HSEsol gives RbNaPbO3 (C2/c) a formation energy per atom of -1.3 eV/atom.
optB86b-vdW predicts that the yttrium aluminum carbide YAlC (Cmcm) has a formation energy per atom of -0.5 eV/atom.
DFT-r2SCAN predicts that the cerium osmium boride CeOs2B2 (Fddd) has a formation energy per atom of -0.5 eV/atom.
r2SCAN+rVV10 predicts that clausthalite (PbSe) has a formation energy per atom of -0.7 eV/atom. Experimentally, PbSe (Fm-3m) has a formation enthalpy of -24.6 kcal/mol, or -0.533 eV/atom (clausthalite).
r2SCAN+U predicts that the mercury chromium oxide HgCr2O4 (Fd-3m) has a formation energy per atom of -1.8 eV/atom.
r2SCAN+rVV10 predicts that NbTe4Br (C2/c) has a formation energy per atom of -0.4 eV/atom.
r2SCAN+U predicts that the lanthanum copper chromium oxide LaCu3Cr4O12 (Im-3) has a formation energy per atom of -2.0 eV/atom.
r2SCAN+rVV10 gives the silver telluride AgTe2 (Pa-3) a formation energy per atom of 0.0 eV/atom.
DFT-r2SCAN gives Chevrel-phase Mo6NaSe8 a formation energy per atom of -0.7 eV/atom.
DFT-r2SCAN predicts that Mg5S4Te (I4/mmm) has a formation energy per atom of -1.5 eV/atom.
rev-vdW-DF2 gives BrCl2Si (P21/c) a formation energy per atom of -1.1 eV/atom.
DFT-HSE06 predicts that the dysprosium chromium sulfide Dy3CrS6 (Pnnm) has a formation energy per atom of -2.0 eV/atom.
DFT-r2SCAN predicts that the palladium boride Pd3B (Pnma) has a formation energy per atom of -0.3 eV/atom.
DFT-r2SCAN gives intermetallic V2Mn4Al3 (P-3m1) a formation energy per atom of -0.3 eV/atom.
r2SCAN+U gives the gadolinium vanadium oxide GdVO3 (Pnma) a formation energy per atom of -3.2 eV/atom.
r2SCAN+rVV10 gives TlAgCdTe3 (Cm) a formation energy per atom of -0.2 eV/atom.
r2SCAN+U predicts that Er2O14Se2Te2Zn (P-1) has a formation energy per atom of -1.9 eV/atom.
DFT-r2SCAN predicts that the molybdenum manganese boride Mo2MnB2 (P4/mbm) has a formation energy per atom of -0.5 eV/atom.
DFT-r2SCAN gives the calcium titanium oxide Ca2Ti3O8 (C2/m) a formation energy per atom of -3.4 eV/atom.
r2SCAN+rVV10 gives the thallium mercury tin telluride Tl2HgSnTe4 (I-42m) a formation energy per atom of -0.3 eV/atom.
r2SCAN+rVV10 predicts that cubic Cl2Sr has a formation energy per atom of -2.9 eV/atom. Experiment gives it a formation enthalpy of -829 kJ/mol (298 K).
revTPSS gives the iron boride Fe3B2 (P4/mbm) a formation energy per atom of -0.4 eV/atom.
r2SCAN+rVV10 gives the calcium mercury tin arsenide CaHgSn2As4 (I-4) a formation energy per atom of -0.3 eV/atom.
DFT-r2SCAN gives the scandium hafnium nitride Sc2HfN2 (R-3m) a formation energy per atom of -1.7 eV/atom.
DFT-r2SCAN predicts that Li2AgF5 (C2/c) has a formation energy per atom of -2.2 eV/atom.
DFT-r2SCAN gives the thorium technetium silicide ThTc2Si2 (I4/mmm) a formation energy per atom of -0.7 eV/atom.
DFT-HSE06 gives the rubidium copper chloride Rb2Cu2Cl5 (Ima2) a formation energy per atom of -1.3 eV/atom.
DFT-r2SCAN predicts that La2MnSb4 (P-4m2) has a formation energy per atom of -0.9 eV/atom.
r2SCAN+rVV10 gives the strontium sulfide SrS2 (I4/mcm) a formation energy per atom of -1.7 eV/atom.
r2SCAN+U predicts that Fe2GaO2(BO3) (Pbam) has a formation energy per atom of -2.0 eV/atom.
DFT-r2SCAN gives the potassium lithium gallium oxide K2Li3GaO4 (Ibam) a formation energy per atom of -1.9 eV/atom.
DFT-r2SCAN gives half-Heusler AsIrZr a formation energy per atom of -1.1 eV/atom.